Calculations on melt-quenched amorphous germanium-silicon-sulfur (50 at.% Ge, 11 at.% Si and 39 at.% S) with r2SCAN+rVV10 (remark: a learned potential made the glass) yield an electronic dielectric constant of 11.6 and an ε(0) of 15.4.
Calculations on Ge on In's site in amorphous In2O3 (mean over sites) with HSE06 hybrid DFT (remark: this method missed its lab check; a learned potential made the glass; only 2 of 6 sites gave a value) yield a vertical charge transition level above the VBM, charge -1 to 0 of 1.11 eV and a vertical charge transition level below the CBM, charge -1 to 0 of 0.94 eV.